| compound | symmetry | case | theory | result |
|---|---|---|---|---|
| tetragonal Hf2TaNbCr8 | P-4m2, no. 115 | - | HSE06 | density of states within about 0.4 eV of the Fermi energy 0.406 states/eV per atom |
| orthorhombic Ti5Cu6Al | Immm, no. 71 | - | r2SCAN | density of states within about 0.4 eV of the Fermi energy 0.667 states/eV per atom; spin polarisation near the Fermi level 17.41 %; isotropic shear modulus μ (Hill approximation) 52.05 GPa; Hill-averaged Young's modulus 138.9 GPa; largest atomic spin magnetic moment 0.965 μ_B; Poisson's ratio νH in the Hill approximation 0.335 |
| orthorhombic Hf2Nb3MoN6 | Amm2, no. 38 | - | vdW-DF | density of states within about 0.4 eV of the Fermi energy 0.354 states/eV per atom |
| orthorhombic AgCuHgGeTe4 | Ama2, no. 40 | - | r2SCAN | density of states within about 0.4 eV of the Fermi energy 0.380 states/eV per atom |
| cubic Ni3S4 (trinickel tetrasulfide) | Fd-3m, no. 227 | P = 12 GPa | LDA | density of states within about 0.4 eV of the Fermi energy 0.586 states/eV per atom |
| monoclinic Ge5Si5C2 | Cm, no. 8 | uniaxial strain ∥ [010]: +2.4% | GFN1-xTB (tight binding) | density of states within about 0.4 eV of the Fermi energy 0.151 states/eV per atom |
| alpha-Ti3C2Si | - | +1% isotropic strain within the (10-10) plane | HSEsol | density of states within about 0.4 eV of the Fermi energy 0.248 states/eV per atom; strain energy 3.380 meV per atom; ⟨σ∥⟩ (tension positive) 4.616 GPa |
| orthorhombic Mn4GaAl3 | Pmmm, no. 47 | ferromagnetic (010) sheets with alternating magnetization | MVS | density of states within about 0.4 eV of the Fermi energy 0.458 states/eV per atom; largest atomic spin magnetic moment 3.749 μ_B |
| monoclinic Pb5Se7 | C2/m, no. 12 | - | HSE06 | density of states within about 0.4 eV of the Fermi energy 0.314 states/eV per atom |
| monoclinic VMo3B4 | Pm, no. 6 | - | HSE06 | density of states within about 0.4 eV of the Fermi energy 0.384 states/eV per atom |
| BaZnGa2Ge | F222 | F222 order | optB88-vdW | density of states within about 0.4 eV of the Fermi energy 0.324 states/eV per atom |
| trigonal ZrPt3Se5Te3 | P3m1, no. 156 | - | MS-PBEl | density of states within about 0.4 eV of the Fermi energy 0.293 states/eV per atom |